Ga_Hf near the a-HfO₂/a-In₃GaZn₂O₈ interface, 1.9 Å deep in the a-HfO₂ layer measured from interface 1, bonded to 8 O; r2SCAN (remark: one site in one model; includes a wider rearrangement of the stack; involves a charge at which the stack's own anions bond to each other; not converged with the cell's size; the same calculation in HSE06 missed its lab check); thermodynamic charge-state transition energy (+1/-1) measured from the valence band top of amorphous In₃GaZn₂O₈: 0.40 eV